Crystal & Space group & Theory & Result \\
\hline
YHgF$_3$ & Pm$\bar{3}$m & PBE & average volume per atom 18.1 Å3/atom \\
CaMn4O8 & P-1 & r2SCAN+U & average volume per atom 13.0 Å3/atom \\
ordered Ge$_{0.5}$Si$_{0.5}$F$_4$ & I4$_1$/a & r2SCAN+D4 & heat of formation -2.97 eV/atom \\
Ni$_6$PdPt & P4/mmm & PBE & calculated density 11.15 g cm⁻³; energy relative to competing phases 13 meV/atom; E$_{coh}$ 4.75 eV/atom; DOS(E$_F$) 1.64 per eV per atom \\